| compound | space group | theory | conduction-band effective mass [m0] |
|---|---|---|---|
| Cs<sub>5</sub>CuSb<sub>2</sub> (cesium copper antimonide) | No. 166 | MVS | 0.48 |
| Zn<sub>2</sub>GaNO<sub>2</sub> | No. 36 | HISS | 0.26 |
| CsRbCd<sub>2</sub>P<sub>2</sub> (cesium rubidium cadmium phosphide) | No. 164 | GGA-PBEsol | 0.04 |
| CsKTi2O12I2 | C2 | optPBE-vdW | 0.84 |